First-principles data

formula; system; functional; remark; shortest edge of the pseudocubic cell [Å]; middle edge of the pseudocubic cell [Å]; longest edge of the pseudocubic cell [Å]
monoclinic (P21/c) ZrO₂ with Y on 12.5% of cation sites and F on 6.25% of anion sites; 0 GPa, Zr₂₈Y₄O₆₀F₄ quasirandom supercell, single configuration; r²SCAN; not checked against measurements; 5.213; 5.240; 5.376
monoclinic (P21/c) Hf0.5Zr0.5O2 with Sc on 3.12% of the cation sites and P on 3.12% of the cation sites; stress-free, one quasi-random Hf15Zr15ScPO64 cell; HSE; not checked against measurements; 5.153; 5.153; 5.332
tetragonal (P42/nmc) ZrO2 with Al on 3.12% of the cation sites, Y on 3.12% of the cation sites and compensating vacancies on 1.56% of the O sites; stress-free, one quasi-random Zr30AlYO63 cell; r²SCAN; not checked against measurements; 5.095; 5.095; 5.216
ZrO₂:Sr (6.25 cat%) in the monoclinic P21/c phase with compensating V_O on 3.12% of sites; on a (001) polar-phase template at -2% epitaxial strain, in its own energetically favored orientation, one Zr₃₀Sr₂O₆₂ quasirandom configuration; r²SCAN; not checked against measurements; 4.977; 5.203; 5.435
Ti-substituted Pbca HfO₂ (antipolar orthorhombic), Ti/(all cations) = 6.25%; on a (001) polar-phase template at -2% epitaxial strain, in its own energetically favored orientation, one Hf₃₀Ti₂O₆₄ quasirandom configuration; LDA; not checked against measurements; 4.859; 5.067; 5.164
polar orthorhombic (Pca21) Hf₀.₅Zr₀.₅O₂; on a (111) polar-phase template at +1% epitaxial strain, in its own energetically favored orientation, one Hf₁₆Zr₁₆O₆₄ quasirandom configuration; LDA; not checked against measurements; 5.018; 5.030; 5.220
P42/nmc-phase HfO₂ with 6.25% La and 6.25% Sc cation substitution, compensated by vacancies on 3.12% of the O sites; 0 GPa, Hf₂₈La₂Sc₂O₆₂ quasirandom supercell, single configuration; r²SCAN; "not checked against measurements; the tetragonal cell is distorted, and is tetragonal only on average"; 5.097; 5.102; 5.179
antipolar orthorhombic (Pbca) ZrO2 with Si on 6.25% of the cation sites; clamped to the polar phase's (111) plane at -2% biaxial strain, in its own lowest orientation, one quasi-random Zr30Si2O64 cell; GGA-PBEsol; not checked against measurements; 4.994; 5.058; 5.190
Pca2₁ HfO₂ with 3.12% Ba on cation sites, compensated by vacancies on 1.56% of O sites; on a (001) polar-phase template at +1% epitaxial strain, in its own energetically favored orientation, one Hf₃₁BaO₆₃ quasirandom configuration; LDA; not checked against measurements; 4.956; 5.028; 5.254
Pbcn HfO₂ doped with V on 12.5% of cation sites, charge-compensated by vacancies on 3.12% of cation sites; 0 GPa, Hf₂₇V₄O₆₄ quasirandom supercell, single configuration; r²SCAN; not checked against measurements; 4.849; 5.182; 5.704
tetragonal (P42/nmc) Hf0.5Zr0.5O2 with Si on 3.12% of the cation sites and uncompensated vacancies on 1.56% of the O sites; stress-free, one quasi-random Zr16Hf15SiO63 cell; GGA-PBEsol; not checked against measurements; 5.048; 5.051; 5.152
Ce-substituted Pbca HfO₂ (antipolar orthorhombic), Ce/(all cations) = 12.5%; 0 GPa, Hf₂₈Ce₄O₆₄ quasirandom supercell, single configuration; r²SCAN; -; 5.068; 5.119; 5.269
P42/nmc-phase Hf₀.₅Zr₀.₅O₂ with 12.5% La and 6.25% Si cation substitution, compensated by vacancies on 3.12% of the O sites; 0 GPa, Hf₁₃Zr₁₃La₄Si₂O₆₂ quasirandom supercell, single configuration; LDA; "not checked against measurements; the tetragonal cell is distorted, and is tetragonal only on average"; 5.086; 5.131; 5.135
Pca2₁ ZrO₂ with 3.12% Mg on cation sites, compensated by vacancies on 1.56% of O sites; on a (001) polar-phase template at 0% epitaxial strain, in its own energetically favored orientation, one Zr₃₁MgO₆₃ quasirandom configuration; LDA; not checked against measurements; 5.014; 5.042; 5.203
P42/nmc-phase ZrO₂ with 12.5% Gd and 6.25% Si cation substitution, compensated by vacancies on 3.12% of the O sites; 0 GPa, Zr₂₆Gd₄Si₂O₆₂ quasirandom supercell, single configuration; LDA; "not checked against measurements; the tetragonal cell is distorted, and is tetragonal only on average"; 5.049; 5.094; 5.103
P42/nmc-phase Hf₀.₅Zr₀.₅O₂ whose cation sites are 12.5% Ga and whose O sites are 3.12% vacant, the vacancies compensating the dopant; 0 GPa, Hf₁₄Zr₁₄Ga₄O₆₂ quasirandom supercell, single configuration; GGA-PBEsol; "not checked against measurements; the tetragonal cell is distorted, and is tetragonal only on average"; 5.041; 5.068; 5.135
m-phase Hf₀.₅Zr₀.₅O₂ (P21/c) with a cerium content of 12.5% of all cations; 0 GPa, Hf₁₄Zr₁₄Ce₄O₆₄ quasirandom supercell, single configuration; GGA-PBEsol; -; 5.178; 5.222; 5.343
m-phase Hf₀.₅Zr₀.₅O₂ (P21/c) with a silicon content of 18.8% of all cations; 0 GPa, Hf₁₃Zr₁₃Si₆O₆₄ quasirandom supercell, single configuration; HSE; not checked against measurements; 5.048; 5.056; 5.342
Al/Ta co-doped orthorhombic Pbcn HfO₂ with 6.25% Al and 6.25% Ta on the cation sites; 0 GPa, Hf₂₈Al₂Ta₂O₆₄ quasirandom supercell, single configuration; LDA; not checked against measurements; 4.849; 5.105; 5.597
HfO₂:Er (18.8 cat%) in the monoclinic P21/c phase with compensating V_O on 4.69% of sites; 0 GPa, Hf₂₆Er₆O₆₁ quasirandom supercell, single configuration; LDA; not checked against measurements; 5.120; 5.153; 5.255
tetragonal (P42/nmc) ZrO2 with La on 6.25% of the cation sites and Ta on 6.25% of the cation sites; clamped to the polar phase's (001) plane at -2% biaxial strain, in its own lowest orientation, one quasi-random Zr28La2Ta2O64 cell; r²SCAN; not checked against measurements; 5.005; 5.202; 5.273
tetragonal Hf₀.₅Zr₀.₅O₂:Ce (P42/nmc, Ce at 12.5% of cations); on a (001) polar-phase template at -2% epitaxial strain, in its own energetically favored orientation, one Hf₁₄Zr₁₄Ce₄O₆₄ quasirandom configuration; r²SCAN; "not checked against measurements; the tetragonal cell is distorted, and is tetragonal only on average"; 5.003; 5.199; 5.336
monoclinic (P21/c) ZrO2 with Sr on 3.12% of the cation sites and Mo on 3.12% of the cation sites; stress-free, one quasi-random Zr30SrMoO64 cell; HSE; not checked against measurements; 5.164; 5.205; 5.341
tetragonal (P42/nmc) Hf0.5Zr0.5O2 with Nd on 18.8% of the cation sites and compensating vacancies on 4.69% of the O sites; stress-free, one quasi-random Hf13Zr13Nd6O61 cell; GGA-PBEsol; "not checked against measurements; the tetragonal cell is distorted, and is tetragonal only on average; nearer to cubic than to tetragonal"; 5.158; 5.159; 5.165